crystal	space group	case	method	remark	result	measured
MoS2	R-3m	-	optPBE-vdW	-	mean density of states in a window of roughly ±0.2 eV centred on EF 0.474 states/eV per atom; Fermi-surface average of vF 3.651 10⁵ m/s	-
YCu2Sn2	P4/nmm	(001)-plane biaxial strain: +2%, cell clamped out of plane	HSE06	-	theoretical bandgap 0.00 eV	-
Fe2PtAlC	P4/mmm	-	LDA	-	mean density of states in a window of roughly ±0.2 eV centred on EF 0.903 states/eV per atom; spin polarization near the Fermi level -43.60 %; maximum spin magnetic moment on a single atom 0.609 μ_B	-
Sc2Pt2Al	Immm	-	r²SCAN	-	volumetric mass density 9.245 g/cm³; avg. NN distance rNN 2.637 Å; unit-cell parameter a 4.224 Å; b-axis length 5.494 Å; c-axis length 7.848 Å; mean bond length between the Pt site and its 10 nearest neighbours 2.787 Å	-
Cr6CoNi	P-6m2	-	v2-sregTM	-	mean density of states in a window of roughly ±0.2 eV centred on EF 1.258 states/eV per atom	-
Al2B2N3As	Imm2	-	r²SCAN	-	electron band mass 0.50 m_0	-
Ta3Ir3Ge2Si	P-62m	-	HSE06	doubtful: it includes the strain energy of another functional's geometry	E_form -0.63 eV/atom	-
Mo4CoGaS8	F-43m	-	MACE-MPA-0 (machine-learned potential)	without LO-TO splitting	highest phonon wavenumber at q = 0 (without LO–TO splitting) 505 cm^-1	-
ramsdellite TiO2	Pnma	+1% biaxial strain in the (100) plane	GW (G0W0@r2SCAN)	-	theoretical direct band gap 4.212 eV	unstrained TiO2 (anatase, I41/amd): smallest direct gap = 3.5 eV
AgAuZnGeTe4	I-4	-	GGA-PBEsol	-	atomic volume 29.5 Å3/atom	-
Cd2As2O7	P-1	-	HSE06	-	theoretical direct band gap 3.937 eV; median photon energy of the optical transitions 11.15 eV	-
VGa2	P6_222	-	r²SCAN	-	mean density of states in a window of roughly ±0.2 eV centred on EF 0.752 states/eV per atom	-
Ba2TiSnS6	P4mm	-0.8% equibiaxial strain in (001)	LDA	doubtful: it relaxed to a cell whose proportions differ from the given one's by over 8%	atomic volume 23.3 Å3/atom	-
MgTiF6	R-3	-	r²SCAN	-	GH 31.15 GPa; Young's modulus (Voigt–Reuss–Hill average) 57.57 GPa; C11 53.08 GPa; C12 -28.59 GPa; C13 13.87 GPa	-
ZnSnAsP	I2_12_12_1	uniaxially strained by +2.4% along [100]	OFR2	-	directionally averaged hole effective mass (harmonic mean) 0.091 m_0	-
CaLaCuSSe2	Cmcm	-	r²SCAN	-	theoretical direct band gap 1.690 eV	-